Simulation summary

crystal; case; method; remark; trap depth E_c − E_t (0/2-) [eV]; trap depth E_c − E_t (0/-) [eV]; trap depth E_c − E_t (-/2-) [eV]
molecular O₂ interstitial defect in low-density a-InGaZnO₄ (4.75 g/cc); site bordering a void, geometry at charge 0: spin-triplet O₂, both O atoms without metal bonds; HISS; "a learned potential made the glass; not checked against measurements, and a related check on crystals missed; one site in one model"; 0.86; 1.35; 0.38